Task: estimate the ωB97X-D3(BJ) result for gaseous Ti(OH)⁻ (triplet, anion of: hydroxotitanium).
Answer: Ti-O distance 1.911 Å

Q: What does rev-vdW-DF2 give for SiH3OC(CH3)(CHC(CH3)(O)) adsorbed on Ni/Si-terminated NiSi(111) (remark: a lower, chelated state may have been missed)?
A: The shortest bond from adsorbate O to surface Si is 1.71 Å, the shortest bond from adsorbate C to surface Si is 1.99 Å, the longest C-C bond length within the adsorbate is 1.53 Å, the longest C-O bond length within the adsorbate is 1.51 Å, the O-Si bond length within the adsorbate is 1.71 Å and the longest Si-H bond length within the adsorbate is 1.49 Å.

Q: What does RPBE give for O2 adsorbed on bare cubic TaN(100), distorted (coverage 0.65 per nm², intact) (remark: the thin slab distorts; the surface is metastable, as it has a lower form; at best metastable, as a reacted form is lower in r2SCAN+rVV10)?
A: The shortest bond from adsorbate O to surface Ta is 2.00 Å.

Task: estimate the ωB97M-V//ωB97X-D3(BJ) result for the electron-induced cleavage of a free Se(NH2)2 molecule into neutral Se(NH2), the NH2⁺ fragment ion and 2 outgoing electrons (remark: not checked against measurements).
Answer: thermochemical threshold energy at 0 K 13.40 eV